Computed values

Crystal, Symmetry, Method, Result
HgZrSe2, "R-3m, no. 166", HSE, calculated Eg^dir 0.57 eV; calculated band gap with SOC 0.56 eV; calculated minimum direct band gap with spin-orbit coupling 0.56 eV
Sr2CaAg2, "P4/mbm, no. 127", r²SCAN, ρλ figure of merit along the worst transport axis 24.9 ×10⁻¹⁶ Ω m²